First-principles data

| formula | symmetry | system | method | remark | result |
|---|---|---|---|---|---|
| VTaNbN<sub>3</sub> | P3m1, #156 | - | PET-OMat-S (machine-learned potential) | - | heat of formation -0.95 eV atom⁻¹ |
| TiW<sub>2</sub>Mo<sub>4</sub>Al | R3m, #160 | - | PET-OMat-S (machine-learned potential) | - | mean atomic volume 15.7 A^3/atom |
| TiSi<sub>4</sub>C<sub>5</sub> | R3m, #160 | - | GFN1-xTB (tight binding) | - | hole effective mass m<sub>h</sub>* harmonically averaged over directions 1.300 m_e |
| CaCu<sub>2</sub>Al | P6<sub>3</sub>/mmc, #194 | - | PBEsol+D3(BJ) | - | D(E) averaged from about 0.2 eV below to about 0.2 eV above E<sub>F</sub> 0.443 states/eV per atom |
| MnPd | P4/mmm | - | r2SCAN+rVV10 | - | net spin moment 0.00 Bohr magnetons per atom |
| Ru<sub>3</sub>As | Pm-3n, #223 | - | MS-PBEl | - | heat of formation 0.56 eV atom⁻¹ |
| Ti<sub>3</sub>Co<sub>4</sub> | I4/mmm, #139 | - | DFT-r2SCAN | doubtful: two programs disagree under PBEsol | spin polarization near the Fermi level -10.09 % |
| NbMo6 | R-3m | -1.2% biaxial strain in the (0001) plane | DFT-PBEsol | - | mean atomic volume 15.4 A^3/atom |